DFT results

Task: estimate the PET-MAD-S 1.6 (machine-learned potential) result for the (100) surface plane of ScBSe3 (I-4m2) (5.4-Å-thick slab).
Answer: specific surface energy 0.86 J/m2

Q: What does LDA give for the (111) surface plane of La2MnGa6 (Fm-3m) (5.1-Å-thick slab) (remark: doubtful: it includes the strain energy of another functional's geometry)?
A: The specific surface energy is 1.33 J/m2.

Task: estimate the SevenNet-l3i5+D3(BJ) (machine-learned potential) result for the (010) surface plane of ordered Ga0.75Al0.25N (Cm) (4.8-Å-thick slab).
Answer: specific surface energy 2.19 J/m2

Q: What does LDA give for the (001) surface plane of bridgmanite (MgSiO3) (Pnma) (4.7-Å-thick slab)?
A: The specific surface energy is 1.60 J/m2.

Q: What does PET-OMAD-S (machine-learned potential) give for the (0001) surface plane of C40 TaSi2 (4.4-Å-thick slab)?
A: The specific surface energy is 2.22 J/m2.

Task: estimate the WC result for the (0001) surface plane of hcp Al (4.7-Å-thick slab).
Answer: specific surface energy 0.85 J/m2
In experiments on Al (Fm-3m), the mean surface energy is 1.14 J/m² (at 23-32% of melting temperature, possibly oxidized surface, void annealing).

Q: What does rVV10 give for the (111) surface plane of cubic CdF2 (12.5-Å-thick slab) (remark: doubtful: it includes the strain energy of another functional's geometry)?
A: The specific surface energy is 0.51 J/m2.

Q: What does CHGNet 0.3.0 (machine-learned potential) give for the (0001) surface plane of Mo3InSe3 (P63/m) (11.1-Å-thick slab)?
A: The specific surface energy is 0.55 J/m2.

Q: What does r2SCAN give for the (010) surface plane of CdHg2Zn2Te5 (Imm2) (8.9-Å-thick slab)?
A: The specific surface energy is 0.21 J/m2.

Task: estimate the PBEsol result for the (001) surface of Sr2PdO3 (Immm) (6.4 Å film).
Answer: specific surface energy 0.69 J/m2

Task: estimate the PET-OMAD-S (machine-learned potential) result for the (110) surface plane of rock salt ZrN (6.5-Å-thick slab).
Answer: specific surface energy 2.88 J/m2

Q: What does SevenNet-l3i5 (machine-learned potential) give for the (100) surface plane of β-InGaO3 (12.7-Å-thick slab)?
A: The specific surface energy is 0.37 J/m2.